DFT results

crystal & symmetry & method & result \\
\hline
Sr₄O₆S₂ & #1 & r²SCAN & density 3.95 g/cc; energy relative to the most stable decomposition products 74 meV/atom; cohesive energy E_c 5.05 eV/atom \\
Ta₃TiN₆ & #8 & r²SCAN & density 9.19 g/cc; energy relative to the most stable decomposition products 58 meV/atom; cohesive energy E_c 7.08 eV/atom; electronic DOS g(E_F) 0.10 per eV per atom \\